| Formula | System | Method | Remark | Result |
|---|---|---|---|---|
| amorphous GaZnO_x (Ga/Zn = 1/5) | O atom (bonded to 1 Ga and 3 Zn; 3.37 Å from the defect) at interstitial H (charge -1; as H on metal; nearest metals Zn at 1.6 Å, Zn at 2.7 Å, Zn at 2.8 Å, Zn at 3.0 Å and Zn at 3.2 Å) | DFT (r2SCAN) | such values missed their lab check; a learned potential made the glass; usually not the lowest form at this charge; includes a lasting rearrangement of the glass | ¹⁷O quadrupole coupling constant (C_Q) -2.76 MHz; asymmetry parameter η of the electric field gradient tensor 0.20 |
| low-density amorphous InGaZnO4 (5.24 g/cm³) | O atom (bonded to 2 In and 1 Ga; 3.17 Å from the defect) at an O vacancy (charge 0; the missing O was bonded to 1 In, 1 Ga and 1 Zn; nearest metals Zn at 1.7 Å, In at 1.7 Å, Ga at 2.8 Å, In at 3.1 Å and Ga at 3.3 Å) | DFT (r2SCAN) | such values missed their lab check; a learned potential made the glass | ¹⁷O quadrupole coupling constant (C_Q) 4.59 MHz; asymmetry parameter η of the electric field gradient tensor 0.47 |
| amorphous Ga-Zn oxide (Ga:Zn = 1:1) | O atom (bonded to 2 Ga and 1 Zn; 3.95 Å from the defect) at an O vacancy holding one H (charge +1; as H on metal; the missing O was bonded to 3 Ga; nearest metals Ga at 1.7 Å, Ga at 2.0 Å, Ga at 2.7 Å, Zn at 3.2 Å and Zn at 3.2 Å) | HSE06 on r2SCAN geometries | such values missed their lab check; a learned potential made the glass; the sign means little, as η is near 1 | ¹⁷O quadrupole coupling constant (C_Q) 4.84 MHz |
| am-Ga2O3 | O atom (bonded to 3 Ga; 3.53 Å from the defect) at an O vacancy (charge 0; the missing O was bonded to 3 Ga; nearest metals Ga at 1.6 Å, Ga at 1.6 Å, Ga at 3.0 Å, Ga at 3.1 Å and Ga at 3.8 Å) | HSE06 on r2SCAN geometries | such values missed their lab check; a learned potential made the glass | ¹⁷O quadrupole coupling constant (C_Q) 6.33 MHz |
| non-crystalline In–Ga–Zn oxide with [In]:[Ga]:[Zn] = 1:1:2 | O atom (bonded to 2 In and 2 Zn; 3.98 Å from the defect) at an O vacancy (charge +2; the missing O was bonded to 1 In and 3 Zn; nearest metals Zn at 2.0 Å, Zn at 2.0 Å, Zn at 2.3 Å, In at 2.4 Å and In at 3.3 Å) | LAK on r2SCAN geometries | such values missed their lab check; a learned potential made the glass; includes a lasting rearrangement of the glass | ¹⁷O quadrupole coupling constant (C_Q) 1.48 MHz |
| non-crystalline In–Ga–Zn oxide with [In]:[Ga]:[Zn] = 1:3:6 | O atom (bonded to 1 In, 1 Ga and 2 Zn; 3.79 Å from the defect) at interstitial H (charge -1; as H on metal; nearest metals Ga at 1.7 Å, Zn at 1.8 Å, Ga at 2.2 Å, Ga at 2.6 Å and In at 3.5 Å) | HSE06 on r2SCAN geometries | such values missed their lab check; a learned potential made the glass; usually not the lowest form at this charge | ¹⁷O quadrupole coupling constant (C_Q) 1.74 MHz |
| amorphous InZnO_x (In/Zn = 1/1) | O atom (bonded to 1 In and 2 Zn; 2.22 Å from the defect) at an O vacancy (charge +2; the missing O was bonded to 3 In and 2 Zn; nearest metals In at 2.0 Å, In at 2.4 Å, Zn at 2.5 Å, Zn at 2.7 Å and In at 2.7 Å) | DFT (r2SCAN) | such values missed their lab check; a learned potential made the glass | ¹⁷O quadrupole coupling constant (C_Q) 4.11 MHz; asymmetry parameter η of the electric field gradient tensor 0.52 |
| non-crystalline In–Ga–Zn oxide with [In]:[Ga]:[Zn] = 10:1:1 | O atom (bonded to 3 In and 1 Ga at 1.88 to 2.24 Å), quenched, defect-free, sample ID 1 | DFT (r2SCAN) | such values missed their lab check; a learned potential made the glass; the sign means little, as η is near 1 | ¹⁷O quadrupole coupling constant (C_Q) 2.31 MHz; asymmetry parameter η of the electric field gradient tensor 0.97 |
| non-crystalline In–Ga–Zn oxide with [In]:[Ga]:[Zn] = 3:1:2 | O atom (bonded to 1 In, 1 Ga and 2 Zn at 1.90 to 2.23 Å), quenched, defect-free, sample ID 7 | LAK on r2SCAN geometries | such values missed their lab check; a learned potential made the glass | ¹⁷O quadrupole coupling constant (C_Q) 1.72 MHz |
| non-crystalline In–Ga–Zn oxide with [In]:[Ga]:[Zn] = 3:1:1 | O atom (bonded to 2 In and 1 Ga; 3.39 Å from the defect) at interstitial H (charge -1; as a hydroxyl; nearest metals In at 2.7 Å, In at 2.7 Å, In at 2.9 Å, In at 3.0 Å and Ga at 3.0 Å) | LAK on r2SCAN geometries | such values missed their lab check; a learned potential made the glass; metals trap two of the electrons, and in HSE06 such forms are almost never as stable as charge +1 | ¹⁷O quadrupole coupling constant (C_Q) 3.91 MHz |
| non-crystalline In–Ga–Zn oxide with [In]:[Ga]:[Zn] = 1:1:4 | O atom (bonded to 1 Ga and 3 Zn; 3.06 Å from the defect) at interstitial H (charge +1; as a hydroxyl; nearest metals Ga at 2.5 Å, Zn at 2.5 Å, Zn at 2.6 Å, Zn at 2.7 Å and In at 2.8 Å) | DFT (r2SCAN) | such values missed their lab check; a learned potential made the glass | ¹⁷O quadrupole coupling constant (C_Q) 2.58 MHz; asymmetry parameter η of the electric field gradient tensor 0.47 |
| amorphous InGaO_x (In/Ga = 3/1) | O atom (bonded to 2 In and 1 Ga; 3.97 Å from the defect) at interstitial H (charge -1; as H on metal; nearest metals In at 1.8 Å, In at 2.1 Å, In at 3.1 Å, In at 3.5 Å and In at 3.7 Å) | HSE06 on r2SCAN geometries | such values missed their lab check; a learned potential made the glass; usually not the lowest form at this charge | ¹⁷O quadrupole coupling constant (C_Q) 6.33 MHz |
| amorphous InZnO_x (In/Zn = 1/3) | O atom (bonded to 3 In and 1 Zn; 3.68 Å from the defect) at an O vacancy (charge +2; the missing O was bonded to 1 In and 3 Zn; nearest metals Zn at 2.0 Å, Zn at 2.3 Å, In at 2.6 Å, Zn at 2.7 Å and Zn at 3.3 Å) | LAK on r2SCAN geometries | such values missed their lab check; a learned potential made the glass | ¹⁷O quadrupole coupling constant (C_Q) 3.46 MHz |
| non-crystalline In–Ga–Zn oxide with [In]:[Ga]:[Zn] = 1:3:2 | O atom (bonded to 1 In and 2 Ga; 3.24 Å from the defect) at an O vacancy (charge +2; the missing O was bonded to 2 In and 2 Zn; nearest metals In at 2.0 Å, In at 2.2 Å, Zn at 2.7 Å, Zn at 3.2 Å and Zn at 3.7 Å) | HSE06 on r2SCAN geometries | such values missed their lab check; a learned potential made the glass | ¹⁷O quadrupole coupling constant (C_Q) 4.90 MHz |
| amorphous In-Ga-Zn oxide (In:Ga:Zn = 4:2:3) | O atom (bonded to 2 In and 2 Zn; 3.95 Å from the defect) at interstitial H (charge -1; as a hydroxyl; nearest metals In at 2.3 Å, Zn at 2.5 Å, In at 2.6 Å, Zn at 2.8 Å and In at 2.9 Å) | DFT (r2SCAN) | such values missed their lab check; a learned potential made the glass; metals trap two of the electrons, and in HSE06 such forms are almost never as stable as charge +1; includes a lasting rearrangement of the glass; the sign means little, as η is near 1 | ¹⁷O quadrupole coupling constant (C_Q) 1.77 MHz; asymmetry parameter η of the electric field gradient tensor 0.93 |
| non-crystalline In–Ga–Zn oxide with [In]:[Ga]:[Zn] = 5:1:6 | O atom (of a hydroxyl; neighbours Zn at 1.96 Å (which has 4 O), Zn at 2.03 Å (5 O), In at 2.25 Å (5 O); H at 1.040 Å; 1.04 Å from the defect) at an O vacancy holding two H (charge +2; as one H on metal and a hydroxyl; the missing O was bonded to 1 In and 3 Zn; nearest metals Zn at 1.8 Å, In at 2.0 Å, Zn at 2.4 Å, Zn at 2.4 Å and In at 3.6 Å) | LAK on r2SCAN geometries | such values missed their lab check; a learned potential made the glass; includes a lasting rearrangement of the glass | ¹⁷O quadrupole coupling constant (C_Q) -3.04 MHz; asymmetry parameter η of the electric field gradient tensor 0.69 |